Simulation summary

Task: estimate the G0W0 with the Bethe-Salpeter equation (from r2SCAN) result for C6ON4Se4 [Cm] (remark: estimated for the indirect exciton, with the direct one at 1.34 eV).
Answer: computed Eg^opt (G0W0+BSE) 1.24 eV

Task: estimate the r2SCAN meta-GGA result for BaBe5P4 [P-1].
Answer: bulk modulus B 82 GPa

Task: estimate the r2SCAN meta-GGA result for PtSrSe2 [#14].
Answer: mass density 7.02 g/cm^3, E_hull (compound itself excluded from the hull) 44 meV per atom and atomization energy per atom 4.47 eV atom⁻¹

Task: estimate the r2SCAN meta-GGA result for Al2MoV3C2 [#194].
Answer: bulk modulus B 191 GPa

Task: estimate the r2SCAN meta-GGA result for Zr3OsB4 [Pmmm].
Answer: orientationally averaged coefficient of linear thermal expansion αL at room temperature from fully quasiharmonic r²SCAN calculations 5.8 10⁻⁶/K and fraction of the positive contribution to thermal expansion canceled by modes with negative Grüneisen parameters at room temperature (r2SCAN) 0.00 %

Task: estimate the r2SCAN meta-GGA result for Ca4C3 [#12].
Answer: average volume per atom 21.5 Å^3/atom

Task: estimate the r2SCAN meta-GGA result for Cu3YO3 [#56].
Answer: net spin moment 0.00 μ_B/atom

Task: estimate the r2SCAN meta-GGA result for V4MnFe3 [P4/mmm].
Answer: bulk modulus B 126 GPa

Task: estimate the PBEsol+DMFT at 600 K with a fixed double counting, paramagnetic result for Cr4InGaC2 [P-6m2] (double counting: fixed, bands: pbesol, kelvin: 600).
Answer: DMFT bandgap Eg in the PM phase 0.0 eV, DMFT mass enhancement 1.80, Sommerfeld coefficient γ per formula unit from DMFT 38.8 mJ/(mol K²), maximum single-axis long-lived local moment of the paramagnetic phase from DMFT 0.88 μB and largest single-axis instantaneous local moment from dynamical mean-field theory 2.18 μB

Q: What does r2SCAN meta-GGA give for Fe8V4Tb [#139]?
A: The bulk modulus B is 134 GPa.

Task: estimate the r2SCAN meta-GGA result for BiPbAlGaMgLi [#6].
Answer: mass density 6.23 g/cm^3, E_hull (compound itself excluded from the hull) 44 meV per atom, atomization energy per atom 2.70 eV atom⁻¹ and Fermi-level density of states 0.21 per eV per atom

Task: estimate the r2SCAN meta-GGA result for Zn2MnAs2 [#137].
Answer: site magnetic moment (max.) 3.98 μB, μ_0M_s 0.00 T and lowest energy among non-FM spin configurations, referenced to FM -175 meV per magnetic atom

Task: estimate the r2SCAN meta-GGA result for Cu2Hg2SnSe5 [C2].
Answer: mass density 6.76 g/cm^3, E_hull (compound itself excluded from the hull) 6 meV per atom, atomization energy per atom 2.77 eV atom⁻¹ and Fermi-level density of states 0.01 per eV per atom

Task: estimate the HSE06 with spin-orbit coupling result for Bi2Po2Te [#166].
Answer: HSE06+SOC band gap 0.00 eV and E_inv (HSE06, negative for inverted bands) -1.24 eV

Q: What does r2SCAN meta-GGA give for Li2AgF6 [P21/c]?
A: The bulk modulus B is 35 GPa.

Q: What does r2SCAN meta-GGA give for ZnSr4N3 [#12] (no spin)?
A: The heat of formation is -0.70 eV atom⁻¹.